DFT results

According to DFT (LDA), dhcp lanthanum has a DOS near E<sub>F</sub> (about ±0.2 eV) of 1.558 states/eV per atom.
According to DFT (PBE), L10 CuNi (+3% [100] uniaxial strain, lateral dimensions fixed) (remark: doubtful) has a DOS near E<sub>F</sub> (about ±0.2 eV) of 1.291 states/eV per atom.
At the DFT (r2SCAN) level, TiCo (#221) (at p = 8 GPa) (remark: doubtful) shows a DOS near E<sub>F</sub> (about ±0.2 eV) of 0.629 states/eV per atom, a spin polarization near the Fermi level of 66.74 % and a largest atomic spin magnetic moment of 1.287 Bohr magnetons.
At the PW91 level, Ta<sub>2</sub>NbN<sub>3</sub> (#174) shows a DOS near E<sub>F</sub> (about ±0.2 eV) of 0.109 states/eV per atom.
At the DFT (PBEsol) level, TiWAl<sub>6</sub> (#12) (+3% [010] uniaxial strain) shows a DOS near E<sub>F</sub> (about ±0.2 eV) of 0.373 states/eV per atom, an energy relative to the unstrained structure of 7.775 meV per atom and an axial stress under uniaxial loading (tensile positive) of 5.302 GPa.
According to SCAN, antifluorite magnesium plumbide has a DOS near E<sub>F</sub> (about ±0.2 eV) of 0.066 states/eV per atom.
According to GFN1-xTB (tight binding), B1 germanium carbide has a DOS near E<sub>F</sub> (about ±0.2 eV) of 0.469 states/eV per atom, a ⟨v<sub>F</sub>⟩ of 5.413 10⁵ m/s and a ΔE (vs. Cm phase) of 799.5 meV per atom.
At the DFT (PBE) level, Sr<sub>2</sub>HfMnO<sub>6</sub> (#123) (+4.5% [100] uniaxial strain) (remark: not the ground state; doubtful) shows a DOS near E<sub>F</sub> (about ±0.2 eV) of 0.199 states/eV per atom and a spin polarization near the Fermi level of 79.77 %.
According to PBEsol+SOC, L12 ScPd<sub>3</sub> (#221) has a DOS near E<sub>F</sub> (about ±0.2 eV) of 0.657 states/eV per atom.
According to DFT (r2SCAN), Pt<sub>2</sub>Fe<sub>3</sub> (#139) has a DOS near E<sub>F</sub> (about ±0.2 eV) of 0.685 states/eV per atom, a spin polarization near the Fermi level of -63.49 % and a largest atomic spin magnetic moment of 3.090 Bohr magnetons.
According to WC, Sr<sub>2</sub>RuO<sub>2</sub>S<sub>2</sub> (#139) ((110)-plane biaxial strain: -0.75%) has a DOS near E<sub>F</sub> (about ±0.2 eV) of 0.512 states/eV per atom, a spin polarization near the Fermi level of -31.38 % and a largest atomic spin magnetic moment of 1.162 Bohr magnetons.
At the DFT (PBE) level, rutile-type ruthenium oxide shows a DOS near E<sub>F</sub> (about ±0.2 eV) of 0.570 states/eV per atom.
According to DFT (PBEsol), VW (#65) has a DOS near E<sub>F</sub> (about ±0.2 eV) of 0.915 states/eV per atom and a ⟨v<sub>F</sub>⟩ of 4.860 10⁵ m/s.
At the DFT (LDA) level, Zr<sub>4</sub>AgCu (#12) ((010)-plane biaxial strain: +2.25%) shows a DOS near E<sub>F</sub> (about ±0.2 eV) of 0.727 states/eV per atom.
According to DFT (PBEsol), Nb<sub>2</sub>WCrN<sub>4</sub> (#38) ((001)-plane biaxial strain: +2%) has a DOS near E<sub>F</sub> (about ±0.2 eV) of 0.393 states/eV per atom, a spin polarization near the Fermi level of 63.01 %, a largest atomic spin magnetic moment of 1.612 Bohr magnetons, an energy relative to the unstrained structure of 17.23 meV per atom and an average of the two in-plane principal stresses (tension taken as positive) of 13.44 GPa.
According to DFT (LDA), InS (indium monosulfide) (#225) (in the unit cell of InSe) has a DOS near E<sub>F</sub> (about ±0.2 eV) of 0.531 states/eV per atom, a ⟨v<sub>F</sub>⟩ of 7.357 10⁵ m/s, a C11 of 34.78 GPa, a C12 of 42.78 GPa and a C44 of 21.20 GPa.